Simulation summary

rev-vdW-DF2//r²SCAN+rVV10 gives the etch step *TiF2 + *F → TiF3(g) (the Ti is an adatom, and takes F from the terrace) on Ti(0001) + 3.4 F nm⁻² (terrace) (1.19 nm² cell) (remark: not checked against measurements; its electronic state is in doubt; r2SCAN+rVV10's magnetism here may be an artefact; the open-shell product is less sure) an energy change of reaction through to fully separated products of 4.21 eV, an E_des of the gaseous product of 3.61 eV and a product desorption energy from the most stable adsorption geometry found of 3.85 eV.

r²SCAN+rVV10//rev-vdW-DF2 predicts that Al(CH₂CHCH₂)(CH₃)₂(ads) → Al(CH₃)₂(ads) + CH₂CHCH₂(ads) on mixed-terminated (Al/Ir) IrAl(110) (remark: this method puts whole depositions too far uphill) has a surface reaction energy ΔE, each adsorbate in its own cell of -0.35 eV.